Crystal, System, Theory, Remark, ¹⁷O QCC (C_Q) [MHz]
amorphous InGaZnO4 (cooled at 270 K/ps), "O atom (bonded to 2 In and 1 Zn at 1.93 to 2.08 Å), defect-free, quenched sample 6", r2SCAN with semicore states, such values missed their lab check; a learned potential made the glass, 4.89
"amorphous mixed oxide of indium, gallium and zinc in the atomic proportions 1:2:1", "O atom (bonded to 2 Ga and 1 Zn at 1.91 to 1.92 Å), defect-free quenched configuration #1", r2SCAN with semicore states, such values missed their lab check; a learned potential made the glass, 3.02